| Compound | System | Theory | Remark | Segregation energy from the same sort of site in bulk NiSi (negative if bound) (most stable site) [eV] |
|---|---|---|---|---|
| Al substituting for Ni at the (111) twin boundary in MnP-type NiSi | 0.88 solute atoms per nm² | RPBE | not checked against measurements | -1.16 |